Y₁₀O₂₁ (space group P1); r²SCAN+rVV10; share of the equilibrium shape on its main form of face: 28 %
Ti4C3Bi (space group P63/mmc); DFT (r2SCAN); share of the equilibrium shape on its main form of face: 67 %; elongation of the equilibrium shape: 1
RbHf2Ti3C4O2 (space group P-3m1); DFT (r2SCAN); share of the equilibrium shape on its main form of face: 79 %; elongation of the equilibrium shape: 1; sphericity of the equilibrium shape: 0.50; formation energy of a 5 nm particle: -1.473 eV per atom
Fe₃Mn₂ (space group C2/c); DFT (r2SCAN) (remark: 45% if the elements aren't told apart); share of the equilibrium shape on its main form of face: 25 %
Sc₄RbB₆O₂ (space group R3̄m); r²SCAN+rVV10; share of the equilibrium shape on its main form of face: 75 %; elongation of the equilibrium shape: 1; sphericity of the equilibrium shape: 0.57; formation energy of a 5 nm particle: -1.396 eV per atom
Co2Pt9 (space group C2/m); DFT (r2SCAN) (remark: 76% if the elements aren't told apart); share of the equilibrium shape on its main form of face: 39 %